Within RPBE, Mn occupying Ru sites at the coincidence-lattice interface of RuAl(110) against Ti-terminated TiN(111) (one solute atom per 1.64 nm², matched at 13:21 surface cells, rotated by 11.3°, TiN strained by 1.7% and -1.2%) (remark: the same calculation in r2SCAN missed its lab check; an idealized interface, with no sites tried inside the TiN; the conductor would break within itself first) is found to have an effect of solute on work of separation, per solute atom, Rice-Wang (positive = cohesion-enhancing, negative = embrittling), RuAl-side fracture surface carrying the solute of -0.46 eV.

A Zn atom (bonded to 4 O at 1.92 to 2.04 Å) in amorphous In-Ga-Zn oxide (In:Ga:Zn = 5:1:3) (defect-free, quenched sample 2) was studied in r2SCAN with semicore states (remark: such values missed their lab check; a learned potential made the glass), where its ⁶⁷Zn quadrupole coupling C_Q (eQV_zz/h) equals -17.3 MHz.

Within r²SCAN, the I2 stacking fault on (0001) in AlN (P63mc) (in a short supercell) is found to have a normal displacement across the fault (positive for expansion) of 0.068 Å.

Within RPBE//rev-vdW-DF2, IrCp(CO) adsorbed on Ir(111) (remark: the same calculation in rev-vdW-DF2 missed its lab check) is found to have a formation energy referenced to solid Ir and gas-phase CH4, H2O and H2 of 7.54 eV.

Within PBE0-D3(BJ) on r2SCAN+rVV10 geometries, the reaction Si-N + NH3 → Si-NH2 + H-N of one molecule with one Si-N bond in Si4O5N2 in non-crystalline form (mean over 3 typical bonds) (remark: barely checked against measurements; a learned potential made the glass; probably about 0.2 eV too low, to judge by coupled cluster on molecules; at some sites the attacked bond doesn't fully break; at some sites a higher saddle may lie on the way; at some sites it includes the molecule's move from another atom, where it may react more easily) is found to have a barrier to reaction from the molecule's energetically most favourable state beside the bond of 2.12 eV.

In on Si's site next to interstitial Na in diamond cubic Si (Fd-3m) (charge 0, atom: In with 4 Si at 2.45 to 2.61 Å and 1 Na at 2.59 Å, part of the defect) was studied in PBEsol ΔSCF on r2SCAN geometries (remark: such values missed their lab check, which had only other elements; one k-point can split like atoms by about 0.3 eV), where its In 3d BE shift referenced to the indium-on-silicon defect with charge -1 equals 0.53 eV.

Within transition-state theory with Eckart tunneling on ωB97M-V//ωB97X-D3(BJ), the bimolecular gas-phase addition step CH4 + OsO4 → OsO2(CH3O)(OH) (remark: not checked against measurements; may be far slower at low pressure) is found to have a log10 of the per-collision reaction probability at 100 °C in the high-pressure limit of -27.9, a log10 of the per-collision reaction probability at 200 °C in the high-pressure limit of -22.8, a log10 of the per-collision reaction probability at 300 °C in the high-pressure limit of -19.3 and a log10 of the per-collision reaction probability at 400 °C in the high-pressure limit of -16.9.

Within r2SCAN+rVV10, SiHCl3 on an otherwise clean Rh(111) surface (coverage 1.01 per nm², intact) (remark: this method missed its lab check; at best metastable, as a reacted form is lower in r2SCAN+rVV10) is found to have an adsorption energy E_ads (negative = exothermic) of -0.76 eV.

the gas-phase bond fission of SiCl2(SH) yielding SiCl(SH) + Cl was studied in ωB97M-V//ωB97X-D3(BJ) (remark: not checked against measurements), where its bond dissociation energy at 0 K equals 2.71 eV.

gaseous Pt(CO)4⁺ (doublet, cation of: tetracarbonylplatinum) was studied in ωB97X-D3(BJ), where its distance between the central Pt atom and a coordinating C atom equals 2.020 Å, its minimum C-Pt-C angle equals 94 degrees and its widest angle at platinum between two Pt–C bonds equals 150 degrees.

Within rev-vdW-DF2 on r2SCAN+rVV10 geometries, one Kr atom in B- and P-doped silica glass with B:P:Si = 3:2:14 (simulated as Si28B6P4O75) (at one cell's bottleneck, in a ring of 5 Si, 2 P and 7 O atoms, centred 0.89 Å from the nearest atom of the undisturbed glass, closest contact Kr to O 2.79 Å) (remark: not checked against measurements; the glass is a bond-switching model; bonds of the glass change; counted from a lower form of the glass) is found to have an ETS − E_gas for permeation (TS: highest point of the easiest path through the glass, gas: free-gas reference state) of 1.19 eV and an energy barrier for diffusion along the easiest path through the glass (highest point minus lowest-energy site) of 1.35 eV.

Within PBE0-D3(BJ)//ωB97X-D3(BJ), the gas-phase reaction Hf(CH3O)(MeCp)2(CH3) + Si(OH)(NH2)3 → Hf(OSi(NH2)3)(CH3O)(MeCp)(CH3) + MeCpH (second reactant: a molecular model of a silanol on nitride; surface modeled: silicon nitride; MeCpH: 1-methylcyclopentadiene) (remark: not checked against measurements) is found to have an activation enthalpy at 298 K relative to the separated reactants on the singlet surface of 35.9 kJ/mol.